Computed values

crystal  case  method  remark  core-level C 1s binding energy (from the vacuum level of the adsorbate-free surface, calibrated to one measured line) [eV]
am-SiO₂ with a surface concentration of 4.1 Si-CH₃ moieties per nm²  C atom (bonded to 2 N, and to Si of the surface) of intact adsorbed 1,3-dimethylimidazol-2-ylidene, at a coverage of 0.69/nm²  PBEsol ΔSCF on r²SCAN+rVV10 geometries  its lab check passed, but had no case like this; one small patch, and a learned potential made the glass  291.45